DFT results

amorphous SiO2 with a surface OH density of 4.1 nm⁻², etch step (*O)3SiF + HCl(g) + NH3(g) → (*O)2SiClF + *OH + NH3(g) (HCl breaking the Si-O back bond, with NH3 as the proton's relay), at the Si atom initially bonded to one F (1.58 Å) and three O (1.60, 1.61, 1.63 Å), 1.63 Å bond cleaved, 1.45 nm² surface cell
functional: r2SCAN+rVV10
remark: one patch of a glass that a learned potential made; one site of one small amorphous model; the reference surface relaxed to a lower form; the saddle covers only a later part of the step; the surface is metastable, as it has a lower form; charges from the smooth valence density
Bader charge on the reacting O in the TS: -1.51 e
Bader charge on the reacting Si in the TS: 3.17 e
Bader charge on the reacting Cl in the TS: -0.71 e
Bader charge on the reacting N in the TS: -1.28 e